Task: estimate the HSE06 result for interstitial H at the Σ3 (111)[1-10] symmetric tilt grain boundary in diamond-cubic Si (charge -1, one solute atom per 1.16 nm²) (remark: not checked against measurements; no finite-size charge correction).
Answer: E_seg,min (from a bulk Si interstitial site, negative if bound) -0.19 eV